r²SCAN predicts that Ca2Cu7Ga3 (P2/m) has a closest Cu–Ga contact distance of 2.49 Å, a nearest-neighbour Cu–Cu distance of 2.51 Å and a closest Ca–Cu contact distance of 2.93 Å.
r²SCAN gives SrHf4S8 (R-3m) a closest Hf–S contact distance of 2.54 Å and a closest Sr–S contact distance of 2.96 Å.
r2SCAN+rVV10 predicts that Tl2HgZnCl6 (C2/m) has a closest Zn–Cl contact distance of 2.39 Å, a closest Hg–Cl contact distance of 2.42 Å and a closest Tl–Cl contact distance of 3.17 Å.
r2SCAN+U predicts that Tl2U3WO12 (P-1) has a closest W–O contact distance of 1.91 Å, a closest U–O contact distance of 2.03 Å and a closest Tl–O contact distance of 2.81 Å.
r²SCAN predicts that Ti2Nb (I4/mmm) has a closest Ti–Nb contact distance of 2.82 Å.
r²SCAN predicts that Sc2NbRu3 (Cmmm) has a closest Nb–Ru contact distance of 2.69 Å and a closest Sc–Ru contact distance of 2.73 Å.
r²SCAN gives Zr3Au2 (P4/mmm) a closest Zr–Au contact distance of 2.98 Å and a nearest-neighbour Zr–Zr distance of 3.17 Å.
r²SCAN gives Y2Pt3CuGe4 (P-4m2) a closest Pt–Ge contact distance of 2.43 Å, a closest Cu–Ge contact distance of 2.50 Å and a closest Y–Ge contact distance of 3.16 Å.